r²SCAN+rVV10 gives MoO2Cl2 adsorbed on a full inhibitor layer of CF3COOH (bound by CF3COOH → C2OF3* + O* + ½ H2; 3.9 per nm²), less one molecule per cell, on bare Mo(110) surface (cell footprint 1.54 nm²) a shortest distance from the molecule's Mo to the surface's Mo of 2.66 Å.